Task: estimate the r2SCAN result for N on O's site in amorphous InGaZnO4 (cooled at 3 K/ps) (mean over sites, Fermi level at the conduction band minimum, against ½N2 and ½O2) (remark: a learned potential made the glass; not checked against measurements, and a related check on crystals missed).
Answer: E^f (q = +1) 5.46 eV and E^f (q = -1) 3.96 eV

Task: estimate the TASK result for missing O atom near the interface of amorphous HfO$_2$ with amorphous Al$_2$O$_3$ (z = 0.5 Å into a-HfO$_2$ (z = 0 at interface 2), bonding neighbors: 1 Al, 3 Hf) (remark: one site in one model; shallow levels aren't counted; a lower structure may be missing).
Answer: stable charge state q at E$_F$ = E$_V$ (amorphous HfO$_2$) 2 e and q at E$_F$ = E$_{CBM}$ of amorphous HfO$_2$ -2 e

Task: estimate the HSE06-D3(BJ)//r2SCAN+rVV10 with a CCSD(T) cluster correction result for the etch step (*O)Si(OH)3 + H2O(g) → *OH + Si(OH)4(g) (H2O breaking the last Si-O back bond; once the site has reacted with 2 H2O) on amorphous SiO$_2$ with a surface OH concentration of 4.1 × 10¹⁴ cm⁻² (Si site, reactant r(Si-O) = 1.61, 1.61, 1.63, 1.65 Å, rupture of the 1.63 Å bond, A$_{cell}$ = 1.45 nm²) (remark: not checked against measurements; a better way to the gas may need less; one patch of a glass that a learned potential made; one site of one small amorphous model; the surface is metastable, as it has a lower form).
Answer: desorption energy of the gas-phase product 1.39 eV

Task: estimate the optB88-vdW//rev-vdW-DF2 result for HF adsorbed on Ir(211) (remark: the same calculation in rev-vdW-DF2 missed its lab check).
Answer: E$_{ads}$ (negative if bound) -0.29 eV